First-principles data

## HfO2 with a vacant four-coordinated site next to titanium and aluminum under Δμ(O) = −1.8 eV conditions
VASP (PBEsol, Makov-Payne) results
depth of the first electron: 1.07 eV
optical depth of the first electron: 1.97 eV
correlation energy U: 0.485 eV

## ZrO2 with an O vacancy on a threefold site next to Ge (Δμ(O) = −3 eV)
VASP (PBEsol, Makov-Payne) results
depth of the first electron: 1.48 eV
relaxation energy of the first electron: 1.27 eV
optical depth of the first electron: 2.75 eV
binding energy: 0.510 eV